DFT results

* platinum triiodide (PtI3) (C2/c), H interstitial (H_{i}): HSE06 E(1+/0) - E_VBM 0.98 eV, E_CBM - E(1+/0) 0.02 eV
* Ca5ZnO6 (C2/m), Li on Ca's site, site 4g at 0 0.34 0, in the growth that favours it most: r²SCAN with HSE06 band edges midgap formation energy -0.42 eV
* germanium dioxide (GeO2) (P42/mnm), V_{Ge}-mediated Ta_{Ge} diffusion, rutile, q=-3: HSE06 migration energy along [0 0 1] 4.12 eV, energy of the highest-lying transition state in which the impurity atom moves 3.51 eV
* BN (F-43m), O on N's site next to O on N's site: HSE06 binding energy of the complex (E_F at the VBM, isolated defects minus complex) -0.75 eV, binding energy of the complex (E_F at midgap, isolated defects minus complex) -0.75 eV, binding energy of the complex (E_F at the CBM, isolated defects minus complex) 1.29 eV, binding energy of the complex (neutral pair from neutral constituents, isolated defects minus complex) 2.07 eV
* ordered Ba0.5Sr0.5Te0.5Se0.5 (R3m), (10-11) facet, top layer a half layer of Ba, then Te, from the bulk band edges: HSE06 ionization energy 4.31 eV
* zinc oxide (ZnO) (P63mc), interstitial In (In_{i}) diffusion, wurtzite, q=+3: r2SCAN (remark: r2SCAN's barrier changed by +0.34 eV from the smaller supercell to the larger, so it may not be converged in the cell's size) migration barrier within the (0 0 1) plane 1.35 eV, three-dimensional diffusion barrier (upper limit) 1.73 eV
* Ta3YO9 (P21/m), O vacancy (VO), site 2e at 0.1 0.25 0.98: DD-RSH-CAM (remark: further charges may be stable; By its imaginary polar vibration the perfect crystal would distort at 0 K, and these numbers are for the undistorted form) E(2+/1+) - E_VBM 5.60 eV, E_CBM - E(2+/1+) 0.38 eV
* C-type yttrium oxide, complex formed by Ca incorporated on the Y sublattice and F incorporated on the O sublattice (CaY–FO): HSE06 E(1+/0) - E_VBM 0.36 eV, E_CBM - E(1+/0) 5.30 eV
* m-hafnium oxide, complex formed by F incorporated on the O sublattice and La incorporated on the Hf sublattice (FO–LaHf): r2SCAN E(1+/0) - E_VBM -0.05 eV, E(0/2-) - E_VBM 4.73 eV
* SrMgS2O8 (R-3), neutral S vacancy (VS), S-rich: r2SCAN variation of the total magnetic moment 0.0 μ_B
* In2Mg2Se5 (P-3m1), Zn incorporated on the In sublattice (ZnIn): r²SCAN+rVV10 with HSE06 band edges number of unpaired electrons per defect of charge +1 0.00, number of unpaired electrons per defect of charge 0 1, number of unpaired electrons per defect of charge -1 0.00
* magnesium cyanamide (MgCN2) (P63/mmc), Li incorporated on the Mg sublattice (LiMg): r²SCAN with HSE06 band edges (remark: further charges may be stable) 0–0 transition energy for electron capture starting from charge state 0 3.96 eV, relaxation energy E_rel (electron capture, initial charge 0) 0.72 eV, mean phonon energy ħω for electron capture at q = 0 66 meV, lower limit on the Huang–Rhys factor for electron capture by a center of charge 0 10.9, configuration-coordinate crossing-point barrier for electron capture by the 0 charge state 3.65 eV, photoluminescence peak energy for radiative recombination of a conduction-band electron with the defect in charge state 0 3.24 eV
* Ga2SiS (I-42d), Mn incorporated on the Ga sublattice (MnGa): r²SCAN with HSE06 band edges number of unpaired electrons per defect of charge 0 4, number of unpaired electrons per defect of charge -1 5
* ordered Ba0.5Sr0.5Fe2O4 (P-31m), (0001) facet, top layer a half layer of Sr, then 3 O, from the bulk band edges: r²SCAN+U EA -0.05 eV
* AuCoBa2N (P4/mmm), (100) facet, top layer BaCoN, then BaAu: r2SCAN WF 2.45 eV
* tetragonal perovskite SRO (I4/mcm), (101) facet, top layer a half layer of SrO, then O: r2SCAN half the trace of the surface stress tensor (tensile positive) 0.2 N/m